According to r2SCAN+rVV10, the reaction Co(CH3CN)* + CH3CN(g) → Co(CH3CN)2* at a top Co atom (originally bonded to 5 Cl) on CoCl2 (10-14) (surface area of 1.49 nm² per cell) (remark: not checked against measurements) has a reaction energy of ligand uptake of -0.66 eV. At the rev-vdW-DF2//r2SCAN+rVV10 level, the reaction ZnCl2(THF)* + THF(g) → ZnCl2(THF)2* at a top Zn atom (originally bonded to 3 O) on pristine wurtzite ZnO(10-10) (surface area of 1.34 nm² per cell) (remark: not checked against measurements; a state may be metastable) shows a reaction energy of ligand uptake of -0.63 eV. According to rev-vdW-DF2//r2SCAN+rVV10, the reaction Y(CH3)2* + F* + CH4(g) → Y(CH3)3* + HF(g) at a top Y atom (originally bonded to 8 F) on YF3(010) (1.66 nm² cell) (remark: not checked against measurements) has a reaction energy of ligand uptake of 3.78 eV. According to HSE06-D3(BJ)//r2SCAN+rVV10, the reaction Zr* + TMEDA(g) → Zr(TMEDA)* (TMEDA = tetramethylethylenediamine) at the added Zr atom (originally bonded to 6 F) on β-ZrF4(100) + 1 ZrF4 unit (surface area of 1.54 nm² per cell) (remark: not checked against measurements) has a reaction energy of ligand uptake of -2.64 eV. According to RPBE//r2SCAN+rVV10, the reaction Mo* + HCOOH(g) → Mo(HCOO)* + 0.5 H2(g) at the added Mo atom (originally bonded to 4 Mo) on Mo(110) + adatom (surface area of 1.75 nm² per cell) (remark: not checked against measurements) has a reaction energy of ligand uptake of -1.23 eV. According to HSE06-D3(BJ)//r2SCAN+rVV10, the reaction Hf(hfac)2* + F* + Hhfac(g) → Hf(hfac)3* + HF(g) at a top Hf atom (originally bonded to 6 F) on HfF4 (100) (surface area of 1.52 nm² per cell) (remark: not checked against measurements; a state may be metastable; crowded by its periodic images) has a reaction energy of ligand uptake of 0.79 eV. According to RPBE//r2SCAN+rVV10, the reaction Mg(tfac)* + Htfac(g) → Mg(tfac)2* + H* (on O) (tfac = trifluoroacetylacetonate) at a top Mg atom (originally bonded to 5 O) on unpassivated MgO(100) surface (surface area of 1.41 nm² per cell) (remark: not checked against measurements; a state may be metastable; crowded by its periodic images) has a reaction energy of ligand uptake of -0.29 eV. At the ωB97M-V//r2SCAN+rVV10 level, the reaction Hf(CH3)* + F* + CH4(g) → Hf(CH3)2* + HF(g) at a top Hf atom (originally bonded to 5 F and 1 O) on amorphous HfO2 with 6.7 F per nm² (1.19 nm² cell) (remark: not checked against measurements; a state may be metastable; one patch of a glass that a learned potential made; the surface is metastable, as it has a lower form) shows a reaction energy of ligand uptake of 2.68 eV. At the HSE06-D3(BJ)//r2SCAN+rVV10 level, the reaction Al* + CO(g) → Al(CO)* at a top Al atom (originally bonded to 5 F) on alpha-AlF3 (01-12), 5-fold coordinated site (surface area of 1.92 nm² per cell) (remark: not checked against measurements) shows a reaction energy of ligand uptake of -0.90 eV. At the RPBE//r2SCAN+rVV10 level, the reaction GaCl* + F* + SiCl4(g) → GaCl2* + SiFCl3(g) at a top Ga atom (originally bonded to 5 F) on fivefold-coordinated site on GaF3(01-12) (surface area of 2.01 nm² per cell) (remark: not checked against measurements; a state may be metastable) shows a reaction energy of ligand uptake of 0.01 eV. According to RPBE//r2SCAN+rVV10, the reaction InCl3* + TMEDA(g) → InCl3(TMEDA)* (TMEDA = tetramethylethylenediamine) at a top In atom (originally bonded to 5 O) on bare bixbyite In2O3(111) (1.78 nm² cell) (remark: not checked against measurements; a state may be metastable; the last uptake includes an O atom's return to its site) has a reaction energy of ligand uptake of -0.76 eV. According to rev-vdW-DF2//r2SCAN+rVV10, the reaction Hf(HCOO)* + F* + HCOOH(g) → Hf(HCOO)2* + HF(g) at a top Hf atom (originally bonded to 6 F) on amorphous HfF4 (1.39 nm² cell) (remark: not checked against measurements; one site of one small amorphous model) has a reaction energy of ligand uptake of 0.02 eV. According to HSE06-D3(BJ)//r2SCAN+rVV10, the reaction Zn(CH3)* + Cl* + CH4(g) → Zn(CH3)2* + HCl(g) at a top Zn atom (originally bonded to 4 Cl) on δ-phase ZnCl2(100) (surface area of 1.82 nm² per cell) (remark: not checked against measurements; a state may be metastable) has a reaction energy of ligand uptake of 2.21 eV. According to RPBE//r2SCAN+rVV10, the reaction Zn* + F* + Al(CH3)3(g) → Zn(CH3)* + AlF(CH3)2(g) at the added Zn atom (originally bonded to 5 F) on ZnF2(110) with one added ZnF2 unit (1.65 nm² cell) (remark: not checked against measurements) has a reaction energy of ligand uptake of -1.51 eV. According to RPBE//r2SCAN+rVV10, the reaction ScCl2* + F* + SiCl4(g) → ScCl3* + SiFCl3(g) at a top Sc atom (originally bonded to 5 F) on fivefold-coordinated site on ScF3(100) (surface area of 1.62 nm² per cell) (remark: not checked against measurements; a state may be metastable) has a reaction energy of ligand uptake of 0.36 eV. At the ωB97M-V//r2SCAN+rVV10 level, the reaction Sr* + F* + H2(g) → SrH* + HF(g) at a top Sr atom (originally bonded to 7 F) on SrF2 (111) (surface area of 1.29 nm² per cell) (remark: not checked against measurements) shows a reaction energy of ligand uptake of 2.39 eV.